Computed values

According to PBEsol, interstitial C at the asymmetric 40.5° grain boundary (5 -14 3)/(-5 -13 6) (Σ23) in bcc Mo (site ranked 61 of 82 from the most stable by a learned potential, 0.66 solute atoms per nm²) (remark: not checked against measurements) has a segregation energy from its most stable site in bulk Mo (negative if bound) of -0.53 eV.